{"formula": "Li4CeSc3Se8", "sg": "R-3m", "xc": "r2SCAN meta-GGA", "nearest-neighbour Li–Se distance [Å]": 2.70, "nearest-neighbour Sc–Se distance [Å]": 2.74, "nearest-neighbour Ce–Se distance [Å]": 2.90}
{"formula": "Sc6Au5Sn", "sg": "Immm", "xc": "r2SCAN meta-GGA", "nearest-neighbour Sc–Au distance [Å]": 2.90, "nearest-neighbour Sc–Sn distance [Å]": 3.00}
{"formula": "Na2Cd(PO4)F", "sg": "Pnma", "xc": "r2SCAN meta-GGA", "nearest-neighbour P–O distance [Å]": 1.54, "nearest-neighbour Cd–O distance [Å]": 2.24, "nearest-neighbour Cd–F distance [Å]": 2.27, "nearest-neighbour Na–F distance [Å]": 2.30}
{"formula": "AgZnGa2", "sg": "Pmna", "xc": "r2SCAN meta-GGA", "nearest-neighbour Zn–Ga distance [Å]": 2.66, "nearest-neighbour Ag–Ga distance [Å]": 2.68}
{"formula": "SrCa4Ag5", "sg": "P4/mmm", "xc": "r2SCAN meta-GGA", "nearest-neighbour Ca–Ag distance [Å]": 3.16, "nearest-neighbour Sr–Ag distance [Å]": 3.37}
{"formula": "Fr2Mn3Cl8", "sg": "C2/m", "xc": "r2SCAN+U+rVV10", "nearest-neighbour Mn–Cl distance [Å]": 2.51, "nearest-neighbour Fr–Cl distance [Å]": 3.40}
{"formula": "CsCrO3(OH)", "sg": "P21/c", "xc": "r2SCAN meta-GGA", "nearest-neighbour O–H distance [Å]": 1.00, "nearest-neighbour Cr–O distance [Å]": 1.60, "nearest-neighbour Cs–O distance [Å]": 3.13}
{"formula": "CuZn2Ta2O8", "sg": "C2/c", "xc": "r2SCAN+U", "nearest-neighbour Ta–O distance [Å]": 1.85, "nearest-neighbour Cu–O distance [Å]": 1.92, "nearest-neighbour Zn–O distance [Å]": 1.95}
{"formula": "MoCrNiRu", "sg": "Pmmm", "xc": "r2SCAN meta-GGA", "nearest-neighbour Cr–Ni distance [Å]": 2.61, "nearest-neighbour Mo–Ru distance [Å]": 2.61}
{"formula": "Y8PtP3Te4", "sg": "R-3m", "xc": "r2SCAN+rVV10", "nearest-neighbour Y–P distance [Å]": 2.82, "nearest-neighbour Y–Pt distance [Å]": 2.82, "nearest-neighbour Y–Te distance [Å]": 3.12}
{"formula": "Bi14WO24", "sg": "I4/m", "xc": "r2SCAN meta-GGA", "nearest-neighbour W–O distance [Å]": 1.86, "nearest-neighbour Bi–O distance [Å]": 2.08}
{"formula": "Zr4RhPt", "sg": "Cmmm", "xc": "r2SCAN meta-GGA", "nearest-neighbour Zr–Pt distance [Å]": 2.87, "nearest-neighbour Zr–Rh distance [Å]": 2.87}